Relaxed structures from a DFT study of atomic I adsorbed on Si-terminated NiSi2(111) precovered with 5.2 CH2CHCH2 per nm²

They can include metastable forms and reference structures, such as a clean host or a free molecule. Learned potentials proposed many of the starting structures, and made any amorphous part.

A slab (C18H30INi36Si72), relaxed in rev-vdW-DF2 with the first 54 atoms held:
157
Lattice="11.5344 0 0 -5.7672 9.9891 0 0 0 30" pbc="T T F"
Si 0 2.22 6
Si 3.845 2.22 6
Si 7.69 2.22 6
Si -1.922 5.55 6
Si 1.922 5.55 6
Si 5.767 5.55 6
Si -3.845 8.879 6
Si 0 8.879 6
Si 3.845 8.879 6
Ni 1.922 1.11 6.785
Ni 5.767 1.11 6.785
Ni 9.612 1.11 6.785
Ni 0 4.44 6.785
Ni 3.845 4.44 6.785
Ni 7.69 4.44 6.785
Ni -1.922 7.769 6.785
Ni 1.922 7.769 6.785
Ni 5.767 7.769 6.785
Si 0 0 7.57
Si 3.845 0 7.57
Si 7.69 0 7.57
Si -1.922 3.33 7.57
Si 1.922 3.33 7.57
Si 5.767 3.33 7.57
Si -3.845 6.659 7.57
Si 0 6.659 7.57
Si 3.845 6.659 7.57
Si 1.922 1.11 9.139
Si 5.767 1.11 9.139
Si 9.612 1.11 9.139
Si 0 4.44 9.139
Si 3.845 4.44 9.139
Si 7.69 4.44 9.139
Si -1.922 7.769 9.139
Si 1.922 7.769 9.139
Si 5.767 7.769 9.139
Ni 0 0 9.924
Ni 3.845 0 9.924
Ni 7.69 0 9.924
Ni -1.922 3.33 9.924
Ni 1.922 3.33 9.924
Ni 5.767 3.33 9.924
Ni -3.845 6.659 9.924
Ni 0 6.659 9.924
Ni 3.845 6.659 9.924
Si 0 2.22 10.709
Si 3.845 2.22 10.709
Si 7.69 2.22 10.709
Si -1.922 5.55 10.709
Si 1.922 5.55 10.709
Si 5.767 5.55 10.709
Si -3.845 8.879 10.709
Si 0 8.879 10.709
Si 3.845 8.879 10.709
Si 3.868 0.005 12.29
Si -1.894 3.314 12.297
Si 1.95 3.297 12.292
Si 5.802 3.326 12.301
Si 0.021 6.641 12.288
Si 3.879 6.632 12.292
Si -3.808 6.665 12.296
Si -5.741 9.977 12.287
Si 1.947 9.985 12.288
Ni 0.031 2.193 13.017
Ni 7.719 2.202 13.042
Ni -1.886 5.537 13.034
Ni 1.941 5.509 13.041
Ni 5.816 5.553 13.045
Ni -3.814 8.905 13.048
Ni 0.018 8.872 13.022
Ni 3.868 8.858 13.015
Ni 3.882 2.212 13.054
Si 1.939 7.745 13.726
Si 5.799 1.096 13.834
Si 9.655 1.095 13.826
Si 0.018 4.386 13.838
Si 3.888 4.435 13.803
Si 7.726 4.421 13.812
Si -1.917 7.762 13.779
Si 5.809 7.775 13.83
Si 1.944 1.128 13.9
Si 3.852 8.832 15.392
Si 0.049 2.137 15.509
Si 7.74 2.166 15.509
Si 3.938 2.25 15.508
Si -1.881 5.511 15.49
Si 1.956 5.491 15.485
Si 5.869 5.571 15.513
Si 0.035 8.825 15.45
Si -3.836 8.948 15.509
Ni 3.944 4.476 16.047
Ni -1.913 7.73 16.011
Ni 1.934 7.709 15.956
Ni 5.82 1.043 16.099
Ni 9.663 1.03 16.081
Ni 0.024 4.379 16.084
Ni 7.752 4.384 16.055
Ni 5.799 7.81 16.091
Ni 2.049 1.211 16.204
Si -1.878 3.251 16.947
Si 5.816 3.284 16.94
Si 0.01 6.643 16.884
Si -3.825 6.677 16.933
Si 3.872 6.695 16.883
Si -1.844 9.902 16.87
Si 1.982 9.898 16.892
Si 1.972 3.436 16.999
Si 5.12 9.533 17.551
C 1.986 0.82 18.243
C -2.699 9.803 18.562
C 0.573 0.509 18.658
H 2.3 1.745 18.717
H 6.731 5.56 18.745
C 3.707 7.265 18.718
H -3.096 8.788 18.671
C 2.434 9.521 18.71
H 0.041 1.459 18.839
H 2.613 4.934 18.772
C 7.549 6.296 18.824
C -0.05 6.427 18.8
C 3.795 8.803 18.813
C 5.899 3.279 18.868
C 2.406 3.856 18.87
H -0.709 5.541 18.876
H 3.377 3.37 19.045
H 6.968 3.514 19.025
H -3.094 5.725 19.128
H 0.951 6.103 19.113
H 8.263 0.512 19.214
H 5.913 1.087 19.166
H 2.767 6.905 19.165
H 1.625 8.954 19.196
H 5.327 4.13 19.274
H 4.529 6.791 19.282
H 3.666 0.066 19.448
H -1.568 7.854 19.486
C 5.615 2.031 19.635
I 9.486 3.093 19.567
H 6.306 7.918 19.639
H -5.188 9.978 19.638
C -0.568 7.481 19.706
H 4.21 9.051 19.81
C 7.158 7.276 19.873
C 1.482 3.618 20.013
H 0.581 4.23 20.039
C 0.061 7.932 20.797
C 5.098 2.015 20.868
H 2.533 2.079 21.048
C 1.665 2.739 21.006
C -3.816 7.37 21.084
H 1.053 7.571 21.084
H 4.97 1.081 21.419
H 4.799 2.935 21.377
H -2.968 6.745 21.375
H -0.402 8.671 21.454
H 0.927 2.645 21.806
H -4.188 8.082 21.824

A slab (C18H30INi36Si72), relaxed in rev-vdW-DF2 with the first 54 atoms held:
157
Lattice="11.5344 0 0 -5.7672 9.9891 0 0 0 30" pbc="T T F"
Si 0 2.22 6
Si 3.845 2.22 6
Si 7.69 2.22 6
Si -1.922 5.55 6
Si 1.922 5.55 6
Si 5.767 5.55 6
Si -3.845 8.879 6
Si 0 8.879 6
Si 3.845 8.879 6
Ni 1.922 1.11 6.785
Ni 5.767 1.11 6.785
Ni 9.612 1.11 6.785
Ni 0 4.44 6.785
Ni 3.845 4.44 6.785
Ni 7.69 4.44 6.785
Ni -1.922 7.769 6.785
Ni 1.922 7.769 6.785
Ni 5.767 7.769 6.785
Si 0 0 7.57
Si 3.845 0 7.57
Si 7.69 0 7.57
Si -1.922 3.33 7.57
Si 1.922 3.33 7.57
Si 5.767 3.33 7.57
Si -3.845 6.659 7.57
Si 0 6.659 7.57
Si 3.845 6.659 7.57
Si 1.922 1.11 9.139
Si 5.767 1.11 9.139
Si 9.612 1.11 9.139
Si 0 4.44 9.139
Si 3.845 4.44 9.139
Si 7.69 4.44 9.139
Si -1.922 7.769 9.139
Si 1.922 7.769 9.139
Si 5.767 7.769 9.139
Ni 0 0 9.924
Ni 3.845 0 9.924
Ni 7.69 0 9.924
Ni -1.922 3.33 9.924
Ni 1.922 3.33 9.924
Ni 5.767 3.33 9.924
Ni -3.845 6.659 9.924
Ni 0 6.659 9.924
Ni 3.845 6.659 9.924
Si 0 2.22 10.709
Si 3.845 2.22 10.709
Si 7.69 2.22 10.709
Si -1.922 5.55 10.709
Si 1.922 5.55 10.709
Si 5.767 5.55 10.709
Si -3.845 8.879 10.709
Si 0 8.879 10.709
Si 3.845 8.879 10.709
Si 7.716 0.003 12.286
Si -1.883 3.321 12.296
Si 1.955 3.303 12.298
Si 5.797 3.326 12.299
Si -3.812 6.648 12.295
Si 0.026 6.642 12.293
Si 3.881 6.631 12.299
Si -5.738 9.972 12.29
Si -1.905 9.988 12.295
Ni 0.041 2.19 13.022
Ni 7.726 2.22 13.025
Ni -1.883 5.541 13.039
Ni -3.82 8.872 13.023
Ni 0.021 8.877 13.018
Ni 3.868 8.862 13.01
Ni 3.879 2.212 13.053
Ni 1.95 5.51 13.053
Ni 5.808 5.539 13.055
Si 1.942 7.746 13.724
Si 5.807 1.111 13.805
Si 9.654 1.102 13.818
Si 0.023 4.388 13.817
Si 7.727 4.431 13.825
Si -1.915 7.766 13.807
Si 5.802 7.765 13.84
Si 1.951 1.101 13.868
Si 3.888 4.428 13.853
Si 3.843 8.835 15.387
Si 0.056 8.855 15.439
Si 0.07 2.124 15.536
Si 3.927 2.218 15.519
Si 7.757 2.226 15.481
Si 1.964 5.478 15.52
Si -1.867 5.564 15.498
Si 5.846 5.561 15.543
Si -3.848 8.903 15.491
Ni 0.025 4.377 16.049
Ni 1.933 7.708 15.955
Ni 9.641 1.049 16.068
Ni 2.048 1.089 16.142
Ni 5.87 1.09 16.057
Ni 3.927 4.441 16.115
Ni 7.769 4.435 16.073
Ni -1.895 7.799 16.053
Ni 5.762 7.797 16.103
Si -1.865 3.258 16.941
Si 0.021 6.638 16.872
Si 3.851 6.684 16.916
Si 1.967 9.922 16.87
Si -1.735 9.968 16.91
Si 5.832 3.285 16.974
Si 1.981 3.353 16.994
Si -3.812 6.703 16.957
Si 5 9.581 17.56
H -3.9 9.042 17.841
C 1.906 0.146 17.999
C 3.27 0.376 18.612
C 0.565 0.488 18.598
H 0.316 1.553 18.608
C 3.632 7.302 18.726
C 2.35 9.552 18.7
H 3.525 1.414 18.85
H -0.756 5.529 18.842
C -0.072 6.397 18.775
C 3.706 8.836 18.818
C 6.06 3.26 18.894
C 1.857 3.435 18.926
H 6.826 5.604 18.859
C 7.594 6.395 18.863
H 7.157 3.385 18.955
H 0.904 6.049 19.139
H 2.688 6.92 19.137
H 8.175 0.545 19.2
H 0.802 3.619 19.182
H -3.011 5.916 19.207
H 1.53 8.989 19.171
H 5.927 1.095 19.302
H 2.06 2.406 19.256
H 5.626 4.175 19.326
H 3.737 4.534 19.297
H 4.44 6.843 19.321
H -1.582 7.892 19.285
H 6.232 7.99 19.492
H -2.255 9.73 19.476
H 0.485 0.136 19.647
I 9.644 3.104 19.584
C -0.614 7.498 19.605
C 5.7 2.079 19.725
C 2.743 4.345 19.708
C 7.146 7.469 19.787
H 4.123 9.091 19.812
C -0.043 7.995 20.709
C 2.402 4.897 20.878
C 5.184 2.155 20.956
C -3.814 7.796 20.951
H 0.917 7.625 21.078
H 1.416 4.736 21.322
H -2.912 7.296 21.309
H -0.521 8.788 21.287
H 4.935 3.112 21.419
H 3.1 5.528 21.433
H 4.982 1.256 21.543
H -4.236 8.577 21.587

A slab (C18H30INi36Si72), relaxed in rev-vdW-DF2 with the first 54 atoms held:
157
Lattice="11.5344 0 0 -5.7672 9.9891 0 0 0 30" pbc="T T F"
Si 0 2.22 6
Si 3.845 2.22 6
Si 7.69 2.22 6
Si -1.922 5.55 6
Si 1.922 5.55 6
Si 5.767 5.55 6
Si -3.845 8.879 6
Si 0 8.879 6
Si 3.845 8.879 6
Ni 1.922 1.11 6.785
Ni 5.767 1.11 6.785
Ni 9.612 1.11 6.785
Ni 0 4.44 6.785
Ni 3.845 4.44 6.785
Ni 7.69 4.44 6.785
Ni -1.922 7.769 6.785
Ni 1.922 7.769 6.785
Ni 5.767 7.769 6.785
Si 0 0 7.57
Si 3.845 0 7.57
Si 7.69 0 7.57
Si -1.922 3.33 7.57
Si 1.922 3.33 7.57
Si 5.767 3.33 7.57
Si -3.845 6.659 7.57
Si 0 6.659 7.57
Si 3.845 6.659 7.57
Si 1.922 1.11 9.139
Si 5.767 1.11 9.139
Si 9.612 1.11 9.139
Si 0 4.44 9.139
Si 3.845 4.44 9.139
Si 7.69 4.44 9.139
Si -1.922 7.769 9.139
Si 1.922 7.769 9.139
Si 5.767 7.769 9.139
Ni 0 0 9.924
Ni 3.845 0 9.924
Ni 7.69 0 9.924
Ni -1.922 3.33 9.924
Ni 1.922 3.33 9.924
Ni 5.767 3.33 9.924
Ni -3.845 6.659 9.924
Ni 0 6.659 9.924
Ni 3.845 6.659 9.924
Si 0 2.22 10.709
Si 3.845 2.22 10.709
Si 7.69 2.22 10.709
Si -1.922 5.55 10.709
Si 1.922 5.55 10.709
Si 5.767 5.55 10.709
Si -3.845 8.879 10.709
Si 0 8.879 10.709
Si 3.845 8.879 10.709
Si -1.904 3.296 12.29
Si 1.96 3.317 12.293
Si 5.792 3.316 12.3
Si -3.813 6.636 12.291
Si 0.037 6.648 12.291
Si 3.89 6.649 12.299
Si -5.739 9.956 12.296
Si -1.897 9.974 12.292
Si 1.947 9.962 12.299
Ni 0.037 2.187 13.023
Ni 3.868 2.209 13.039
Ni 7.705 2.19 13.042
Ni -1.886 5.52 13.011
Ni 1.978 5.547 13.045
Ni 5.807 5.538 13.04
Ni -3.814 8.847 13.014
Ni 0.021 8.859 13.034
Ni 3.876 8.857 13.05
Si 0.05 4.418 13.725
Si 1.963 1.057 13.822
Si 5.781 1.086 13.822
Si 9.637 1.086 13.801
Si 3.905 4.428 13.818
Si 7.713 4.421 13.83
Si -1.903 7.744 13.839
Si 1.946 7.763 13.835
Si 5.801 7.746 13.873
Si 0.065 2.192 15.447
Si -1.806 5.481 15.384
Si 3.862 2.212 15.509
Si 7.698 2.18 15.506
Si 2.03 5.559 15.516
Si -3.805 8.773 15.471
Si 0.013 8.851 15.498
Si 3.875 8.862 15.516
Si 5.896 5.55 15.57
Ni 0.132 4.396 15.954
Ni 1.954 1.026 16.07
Ni 5.761 1.084 16.068
Ni 9.646 1.116 16.051
Ni 3.941 4.428 16.055
Ni 7.813 4.406 16.085
Ni -1.872 7.664 16.103
Ni 1.936 7.776 16.091
Ni 5.788 7.792 16.148
Si -0.015 0.084 16.919
Si -1.807 3.315 16.858
Si 1.984 3.273 16.901
Si 0.054 6.578 16.91
Si -1.904 9.9 16.944
Si 5.886 3.333 16.978
Si 3.897 6.623 16.987
Si 1.955 9.983 16.959
Si -3.008 6.108 17.58
H -3.9 8.67 17.807
C 6.68 8.144 17.984
C 7.104 6.853 18.627
C 5.809 9.208 18.621
C -1.589 3.831 18.676
C -0.336 6.106 18.732
H 6.294 6.119 18.734
C 7.557 0.497 18.828
H 8.006 1.502 18.843
H 3.216 2.599 18.795
C 2.287 3.196 18.805
C -1.687 5.362 18.823
H 6.466 0.619 18.928
C 5.64 3.395 18.907
H 2.491 6.139 18.937
C 3.396 6.763 18.875
H 3.03 7.803 18.878
H 4.788 8.912 18.886
H 4.904 4.212 19
H -0.643 3.442 19.072
H 5.117 2.463 19.178
H 9.137 3.343 19.243
H 2.557 4.201 19.154
H 0.48 5.507 19.171
H -0.393 7.058 19.289
H 1.021 1.529 19.451
H -5.255 9.718 19.478
H -4.016 7.048 19.641
I -1.861 9.724 19.569
C 1.355 2.526 19.748
H 7.335 4.552 19.72
H -2.108 5.579 19.825
C 6.734 3.655 19.882
C 2.28 9.683 19.973
C 4.258 6.575 20.076
H 5.065 7.3 20.202
H 1.699 8.786 20.219
H 9.668 0.934 20.558
C 9.079 0.033 20.756
C 0.958 3.014 20.929
C 6.967 2.923 20.977
H 3.3 4.911 21.013
C 4.085 5.668 21.045
H 6.39 2.023 21.203
H 1.258 4.005 21.279
H 0.302 2.44 21.585
H 3.604 9.412 21.612
H 7.752 3.196 21.684
H 4.749 5.643 21.911

A slab (C18H30Ni36Si72), relaxed in rev-vdW-DF2 with the first 54 atoms held:
156
Lattice="11.5344 0 0 -5.7672 9.9891 0 0 0 30" pbc="T T F"
Si 0 2.22 6
Si 3.845 2.22 6
Si 7.69 2.22 6
Si -1.922 5.55 6
Si 1.922 5.55 6
Si 5.767 5.55 6
Si -3.845 8.879 6
Si 0 8.879 6
Si 3.845 8.879 6
Ni 1.922 1.11 6.785
Ni 5.767 1.11 6.785
Ni 9.612 1.11 6.785
Ni 0 4.44 6.785
Ni 3.845 4.44 6.785
Ni 7.69 4.44 6.785
Ni -1.922 7.769 6.785
Ni 1.922 7.769 6.785
Ni 5.767 7.769 6.785
Si 0 0 7.57
Si 3.845 0 7.57
Si 7.69 0 7.57
Si -1.922 3.33 7.57
Si 1.922 3.33 7.57
Si 5.767 3.33 7.57
Si -3.845 6.659 7.57
Si 0 6.659 7.57
Si 3.845 6.659 7.57
Si 1.922 1.11 9.139
Si 5.767 1.11 9.139
Si 9.612 1.11 9.139
Si 0 4.44 9.139
Si 3.845 4.44 9.139
Si 7.69 4.44 9.139
Si -1.922 7.769 9.139
Si 1.922 7.769 9.139
Si 5.767 7.769 9.139
Ni 0 0 9.924
Ni 3.845 0 9.924
Ni 7.69 0 9.924
Ni -1.922 3.33 9.924
Ni 1.922 3.33 9.924
Ni 5.767 3.33 9.924
Ni -3.845 6.659 9.924
Ni 0 6.659 9.924
Ni 3.845 6.659 9.924
Si 0 2.22 10.709
Si 3.845 2.22 10.709
Si 7.69 2.22 10.709
Si -1.922 5.55 10.709
Si 1.922 5.55 10.709
Si 5.767 5.55 10.709
Si -3.845 8.879 10.709
Si 0 8.879 10.709
Si 3.845 8.879 10.709
Si 3.872 0.011 12.293
Si -1.894 3.317 12.284
Si 1.957 3.298 12.293
Si 5.802 3.329 12.298
Si 0.029 6.639 12.287
Si 3.88 6.639 12.293
Si -3.809 6.672 12.29
Si -5.745 9.985 12.284
Si 1.945 9.988 12.286
Ni 0.033 2.201 13.029
Ni 7.721 2.204 13.04
Ni -1.887 5.539 13.03
Ni 1.956 5.51 13.048
Ni 5.815 5.559 13.039
Ni -3.817 8.917 13.048
Ni 0.021 8.87 13.025
Ni 3.862 8.865 13.021
Ni 3.889 2.216 13.063
Si 5.808 1.096 13.842
Si 9.656 1.099 13.836
Si 0.025 4.4 13.822
Si 3.901 4.438 13.841
Si 7.724 4.423 13.804
Si 1.941 7.746 13.751
Si -1.918 7.766 13.765
Si 5.803 7.78 13.823
Si 1.948 1.139 13.918
Si 3.842 8.841 15.405
Si 0.057 2.166 15.498
Si 3.968 2.246 15.523
Si 7.751 2.165 15.484
Si -1.881 5.514 15.457
Si 1.994 5.5 15.488
Si 5.868 5.578 15.492
Si 0.027 8.813 15.463
Si -3.847 8.968 15.508
Ni 7.751 4.384 16.046
Ni -1.937 7.739 15.991
Ni 1.93 7.711 15.992
Ni 5.835 1.027 16.106
Ni 9.682 1.044 16.1
Ni 0.037 4.415 16.067
Ni 3.976 4.463 16.105
Ni 5.793 7.817 16.083
Ni 2.064 1.229 16.225
Si -1.861 3.283 16.903
Si -0.003 6.642 16.893
Si -3.837 6.661 16.898
Si 3.878 6.702 16.923
Si -1.846 9.906 16.865
Si 1.996 9.905 16.919
Si 5.865 3.268 16.978
Si 1.983 3.441 16.968
Si 5.17 9.54 17.542
C 2.024 0.844 18.274
H 6.421 5.744 18.639
H -3.108 8.766 18.635
C -2.695 9.778 18.563
C 0.6 0.532 18.669
H 2.038 5.081 18.69
H -1.51 6.364 18.729
C 3.697 7.317 18.744
C 2.53 9.651 18.744
H 0.047 1.474 18.824
H 2.368 1.752 18.775
C 2.062 3.984 18.833
C 7.423 6.191 18.773
C -0.42 6.53 18.789
C 3.851 8.854 18.826
H 7.278 2.925 18.903
C 6.181 3.081 18.896
H 8.116 5.363 18.994
H 8.453 0.676 19.152
H 5.654 0.974 19.208
H 3.061 3.746 19.236
H 0.016 5.607 19.187
H 2.732 6.992 19.168
H 4.489 6.828 19.337
H 1.737 9.171 19.332
H -0.042 3.605 19.389
H 5.984 4.038 19.4
H -0.494 8.647 19.403
H -2.111 9.974 19.47
C 5.505 1.977 19.621
H 0.592 0.016 19.652
C -0.134 7.659 19.708
C 0.985 3.572 19.779
H 6.603 7.936 19.831
H 4.296 9.082 19.814
C 7.363 7.152 19.902
C 4.771 2.135 20.729
C 0.5 7.529 20.88
C 1.174 3.174 21.043
C -3.405 7.093 20.998
H -2.633 6.329 21.118
H 4.307 1.289 21.24
H 4.625 3.123 21.175
H 0.863 6.557 21.226
H 2.171 3.111 21.482
H 0.675 8.387 21.532
H 0.332 2.89 21.676
H -3.512 7.818 21.806
